First-principles data

1. ZrHfO₄ (Pc), W-vacancy pair (W_{Hf}–v_{O}), polar orthorhombic phase, Hf and Zr in alternate (001) planes, charge 0, spin 1, on the O site with 2 Hf and 2 Zr at a mean 2.19 Å, about C1 symmetry, nucleus: W with 6 O at 2.07 to 2.17 Å, part of the defect and with the most spin: hybrid DFT (HSE06) (remark: transition-metal guests' couplings missed their lab check; the orbital term is left out, and may be large; the isotropic part lacks core polarization; in a test radical the isotropic part was over 25% off the all-electron value) axial part b of the tungsten-183 hyperfine interaction (A∥ = a_iso + 2b) 7.24 MHz
2. fluorinated rutile GeO2(110), with 5.6 terminal F and 5.6 bridging F per nm², etch step *GeF + HF(g) → *GeF-F + H (on 1 O) (HF splitting its H-F bond), 1.07 nm² cell: r2SCAN+rVV10 (remark: other bonds change too; sensitive to the slab's thickness) barrier ZPE correction (referenced to the adsorbed initial state) -0.02 eV, vibrational zero-point correction to the saddle-point energy relative to the infinitely separated reactants 0.03 eV, ZPE correction to the reaction energy (separated reactants → product) 0.12 eV
3. gas-phase protolysis Ru(CH3)Cp(CO)2 + HCl → Ru(CH3)Cl(CO)2 + CpH: ωB97X-D3(BJ) entropy change of the reaction at 298 K and 1 bar 56.8 J/(mol K), ZPE contribution to the enthalpy of reaction 5.5 kJ mol⁻¹
4. diamond (C), Ir substitutional (Ir_{C}), charge 0, spin 1/2, about C3v symmetry, nucleus: C with 4 C at 1.54 to 1.56 Å, 3.08 Å from the atom with the most spin, mean of 3 alike: hybrid DFT (HSE06) smallest-magnitude principal component of the carbon-13 HFC tensor 7.56 MHz, ¹³C hyperfine tensor eigenvalue with the second-largest absolute value 7.71 MHz, largest-magnitude principal value of the ¹³C hyperfine tensor 9.50 MHz, core contribution to A_iso(¹³C) -0.06 MHz
5. bare (101̄0) face of GaN with −1.5% strain parallel to the surface, reaction NH3(g) → NH2* + H* (dissociative adsorption; NH2 goes to the Ga atom and H to the N atom) at two bonded surface atoms (bare Ga and bare N), 1.28 nm² slab cell: r2SCAN+rVV10 zero-point vibrational contribution to the activation energy out of the adsorbed precursor state -0.14 eV, ZPE contribution to the saddle-point energy relative to the separated reactants -0.02 eV, ZPE contribution to the adsorption energy of the precursor state before reaction 0.12 eV
6. gaseous RuCl2Br, name: bromodichlororuthenium: binary-encounter-Bethe (BEB) theory on G0W0 levels//ωB97X-D3(BJ) (remark: not checked against measurements) total electron-impact ionization cross section at 70 eV 16.3 Å², total electron-impact ionization cross section at 100 eV 15.7 Å², total electron-impact ionization cross section at 200 eV 12.2 Å², total electron-impact ionization cross section at 500 eV 7.09 Å², total electron-impact ionization cross section at 1000 eV 4.28 Å²
7. the reaction Al(CH3)Cl* → Al(CH3)* + Cl* on Al-terminated NiAl(100): harmonic transition-state theory on r2SCAN+rVV10//rev-vdW-DF2 (remark: the same calculation in rev-vdW-DF2 missed its lab check on barriers) base-10 logarithm of the forward reaction rate constant in s⁻¹ at 200 °C 11.3, base-10 logarithm of the forward reaction rate constant in s⁻¹ at 300 °C 11.6, base-10 logarithm of the forward reaction rate constant in s⁻¹ at 400 °C 11.8, 300 °C reverse rate constant per site at unit coverages, log10(k/s⁻¹) 5.9
8. an N dangling bond (backed by three Al) near the interface of Al2O3 on Al0.25Ga0.75N(0001), 1.1 Å into the Al0.25Ga0.75N from interface 2, the N face, (000-1), of Al0.25Ga0.75N against Al2O3, total charge 0, reaction: N• + H2 → N-H + H: HISS (remark: one path at one site in one model; not checked against measurements) reaction energy at infinite separation of reactants and products -0.32 eV
9. GaF₃(011̄2), fivefold site, reaction Ga* + 3 F* + 3 H2O(g) → Ga vacancy + Ga(OH)3(g) + 3 HF(g) at a top Ga atom (originally bonded to 5 F), lateral cell area of 2.01 nm²: ωB97M-V//r2SCAN+rVV10 (remark: r2SCAN+rVV10 missed its lab check on which materials etch) energy change of the overall reaction per etched atom 5.19 eV
10. single oxygen vacancy near the interface between (100)-oriented orthorhombic HfO₂ and the amorphous Al₂O₃ beneath it, a-Al₂O₃ side, 1.3 Å from interface 1, site with 3 Al nearest neighbors: TASK (remark: one site in one model; includes a wider rearrangement of the stack; not converged with the cell's size; a lower structure may be missing; the same calculation in HSE06 missed its lab check) effective correlation energy U_eff at charge state +1 -1.03 eV
11. Ga-Zn-O in the amorphous phase (Ga:Zn at. ratio 1:2), Zn atom (bonded to 4 O; to 5 O without the defect; 3.36 Å from the defect) at an O vacancy holding one H (charge -1; as H on metal; the missing O was bonded to 4 Zn; nearest metals Zn at 1.8 Å, Zn at 1.8 Å, Zn at 2.0 Å, Zn at 2.2 Å and Ga at 3.1 Å): LAK on r2SCAN geometries (remark: such values missed their lab check; a learned potential made the glass; it may ionize in a larger cell; metals trap two of the electrons, and in HSE06 such forms are almost never as stable as charge +1) ⁶⁷Zn NQCC (C_Q) 41.0 MHz
12. AlSc (Pm3̄m), vacancy-mediated migration of Ge, Al-site species + V_Al pair, chemical-potential range cut off by elemental precipitation or spontaneous vacancies, stability against other compounds not imposed: RPBE on r2SCAN geometries (remark: the same calculation in r2SCAN missed its lab check; the whole cell distorts, so it may depend on the cell's size; an upper bound; diffusion in real samples may be far faster) activation energy of diffusion with equilibrium vacancies, Sc-rich 2.56 eV, activation energy of diffusion with equilibrium vacancies, Al-rich 3.42 eV
13. gaseous AlEt, name: ethylaluminium: binary-encounter-Bethe (BEB) theory on G0W0 levels//ωB97X-D3(BJ) (remark: not checked against measurements) kiz (Maxwellian, Te = 2 eV) 8.7e-16 m³/s, kiz (Maxwellian, Te = 3 eV) 4.7e-15 m³/s, kiz (Maxwellian, Te = 5 eV) 2.2e-14 m³/s, kiz (Maxwellian, Te = 10 eV) 9.1e-14 m³/s
14. atomic Al adsorbed on Al-terminated Al3Ti(110) precovered with 17.1 Al per nm², simulation cell of 1.4 nm² in the surface plane: rev-vdW-DF2 (remark: the surface itself rearranges; the layer rearranges into a higher form than its reference, and a lower one may exist) sum of net atomic Bader charges over the adsorbate 0.08 e, change in work function due to adsorption -0.07 eV, highest harmonic vibrational frequency of the adsorbate 224 cm-1
15. splitting of SiH₃N(CH₃)₂* into N(CH₃)₂* and SiH₃* on the silicon-terminated (110) face of Mo₃Si already carrying 8.9 adsorbed chlorine atoms per square nanometer, simulation cell of 1.35 nm² in the surface plane: harmonic transition-state theory on rev-vdW-DF2 (remark: this method missed its lab check on clean surfaces' barriers; the surface itself rearranges; the layer rearranges into a higher form than its reference, and a lower one may exist; may be too fast, as any rise to the separated fragments isn't counted) base-10 logarithm of the forward reaction rate constant in s⁻¹ at 200 °C -22.2, base-10 logarithm of the forward reaction rate constant in s⁻¹ at 300 °C -16.6, base-10 logarithm of the forward reaction rate constant in s⁻¹ at 400 °C -12.7, log10 γ (reaction probability per gas-phase collision with the surface, no blocking by the layer, 300 °C) -29.4
16. reaction CH₃I* → CH₃* + I* on Al-terminated D023-ZrAl₃(110): harmonic transition-state theory on rev-vdW-DF2 (remark: this method missed its lab check on barriers) base-10 logarithm of the forward reaction rate constant in s⁻¹ at 200 °C 7.7, base-10 logarithm of the forward reaction rate constant in s⁻¹ at 300 °C 8.5, base-10 logarithm of the forward reaction rate constant in s⁻¹ at 400 °C 9.1, 300 °C reverse rate constant per site at unit coverages, log10(k/s⁻¹) -7.8, base-10 logarithm of the reactive sticking coefficient at 300 °C -2.3
17. Cu (Fm-3m), Co-Co pair (Co on Cu's site), 108-site supercell, 3.58 Å apart, on lattice sites 3.57 Å apart, sharing 4 host neighbours, parallel moments: PBEsol on rescaled r2SCAN geometries (remark: the same calculation in r2SCAN missed its lab check on indium's pairs in Cu and Ag) Eb (positive if bound) 0.003 eV
18. single interstitial Co atom in a-La₂Hf₂O₇, q = +1, EF = Eg/2 above the VBM, average of the lowest-energy sites of all cells: HSE06 on r2SCAN geometries (remark: not checked against measurements; a learned potential made the glass; the glass settled further in some cells) solution energy (atomic Co reference) -2.80 eV
19. In-Zn-O in the amorphous phase (In:Zn at. ratio 2:1), O atom (bonded to 2 In and 2 Zn; 3.35 Å from the defect) at interstitial H (charge -1; as H on metal; nearest metals In at 1.8 Å, In at 2.0 Å, Zn at 2.9 Å, Zn at 3.1 Å and In at 3.4 Å): DFT (r2SCAN) (remark: such values missed their lab check; a learned potential made the glass; usually not the lowest form at this charge) nuclear quadrupole coupling constant C_Q of ¹⁷O 1.86 MHz, asymmetry parameter of the nuclear quadrupole interaction 0.87
20. AlTi₂C (P6₃/mmc), Fe dopant on an Al site (Fe_{Al}): PBEsol on r2SCAN geometries (remark: not checked against measurements) defect formation energy of dissolved Fe, chemical potentials fixed by bulk Fe and bulk Al 2.16 eV
21. the reaction CH3CH(CH3)OH* → CH3CH(CH2)OH* + H* on Mo(110) precovered with 5.3 I per nm², 1.12 nm² cell: harmonic transition-state theory on optB88-vdW//rev-vdW-DF2 (remark: the same calculation in rev-vdW-DF2 missed its lab check on clean surfaces' barriers; the barrier may be too high, as the path starts above the reactants' lowest state; may be too fast, as any rise to the separated fragments isn't counted) base-10 logarithm of the forward reaction rate constant in s⁻¹ at 200 °C 0.4, base-10 logarithm of the forward reaction rate constant in s⁻¹ at 300 °C 2.5, base-10 logarithm of the forward reaction rate constant in s⁻¹ at 400 °C 3.9, log10 γ (reaction probability per gas-phase collision with the surface, no blocking by the layer, 300 °C) -8.0
22. orthorhombic Sb₂Se₃, interstitial Al atom (Alᵢ), μi = μi(pure element) for every species: rev-vdW-DF2 with HSE06 band edges (remark: a lower state may be missing; not checked against measurements) defect formation enthalpy with the Fermi energy at midgap -0.89 eV, defect charge state q (EF at midgap) 3 e
23. corundum (Al₂O₃), S dopant on an O site (S_{O}), charge +1, spin 1/2, about C2 symmetry, nucleus: O with 4 Al at 1.87 to 2.07 Å, 2.69 Å from the atom with the most spin, mean of 2 alike: DD-PBE0 on HSE06 geometries (remark: this charge is never the stable one) isotropic hyperfine interaction with the oxygen-17 nucleus -27.7 MHz, uniaxial hyperfine constant b of the oxygen-17 nucleus (A∥ = a + 2b) -13.6 MHz, ¹⁷O quadrupole coupling constant 2.16 MHz, spin density integrated over the atom's Voronoi cell 0.081 electrons
24. polar orthorhombic (Pca21) Hf0.5Zr0.5O2 with Al on 6.25% of the cation sites, Ti on 3.12% of the cation sites and compensating vacancies on 1.56% of the O sites, stress-free, one quasi-random Zr15Hf14Al2TiO63 cell, uniform polarization reversal with the polar and spacer layers swapping roles: DFT-PBEsol (remark: the same calculation in r2SCAN+rVV10 missed its lab check; real films switch at far lower fields) Ec,int from the path's maximum slope, forward direction 7.7 MV/cm, backward-switching intrinsic Ec, from the steepest gradient of the energy–polarization path 6.2 MV/cm